DFT results

According to r²SCAN, the 121Sb Mössbauer parameters of CuSbBO5 [C2/c, #15] has a Sb IS vs. InSb of 8.65 mm/s, a Sb quadrupole interaction eQV_zz of 3.62 mm/s, a zz component of the Sb electric-field-gradient tensor in its principal axis system of -8.25 ×10²¹ V/m² and a quadrupole asymmetry parameter for antimony of 0.77.